{"compound": "BaSi4O9", "space_group": "P-6c2", "system": "Ru substituting for Si (4-fold site), 1 in 8", "method": "HSE06", "length of lattice vector a [Å]": 6.495, "unit-cell parameter c [Å]": 9.449, "mean distance between the dopant and its 4 nearest neighbours [Å]": 1.879, "ΔV/V (per-atom volumes) [%]": 2.434}
{"compound": "O₄TiW (100) surface", "space_group": "P2₁2₁2, No. 18", "system": "film thickness 7.0 Å", "method": "LDA", "remark": "doubtful: the average over energy may be far from the value at the Fermi level itself, and can even change the other way", "DOS within ~0.2 eV of E_F [states/eV per atom]": 0.568}
{"compound": "YMnNi4", "space_group": "F-43m", "system": "Zr substituting for Y, 1 in 4", "method": "r2SCAN+rVV10", "DOS within ~0.4 eV of E_F [states/eV per atom]": 0.712, "electron spin polarization in an energy window around E_F [%]": -46.11, "total spin magnetic moment of the cell [Bohr magnetons]": 21.7, "largest local magnetic moment (spin contribution) [Bohr magnetons]": 4.153}
{"compound": "GeSnTe₃", "space_group": "P3̄1m, No. 162", "system": "neutral Sn_Ge center, 30-site supercell, all Δμ = 0 relative to the elemental phases", "method": "r2SCAN+rVV10", "E_f [eV]": 0.0}